Calculated properties

[PBEsol] quartz-type germanium dioxide, O vacancy adjacent to a C atom occupying an O lattice site, lowest-energy state along the hop path (remark: a rival form or path lies close; not checked against measurements): lowest of the three principal elastic dipole components, charge -2, Fermi level pinned to the VBM (positive = lattice dilation) = -9.3 eV, intermediate principal double-force moment of the defect (elastic dipole, positive = expansive), charge -2, Fermi level at the top of the valence band = -7.1 eV, maximum eigenvalue of the elastic dipole tensor Pij for q = -2 and EF = E_VBM (positive = expansive) = 2.6 eV